Calculated properties

tetragonal BaAlSiF in No. 129, (100)-oriented surface, 12.6 Å slab / HSE06 / VBM depth below vacuum 3.4 eV